Simulation summary

compound, system, theory, remark, optical permittivity perpendicular to c, optical permittivity along c
wurtzite-type GaN with lithium substituted on 4.17% and tantalum on 4.17% of the cation sites, "stress-free, one quasi-random Ga44Li2Ta2N48 cell", PBEsol, the same calculation in r2SCAN+rVV10 missed its lab check, 5.99, 6.23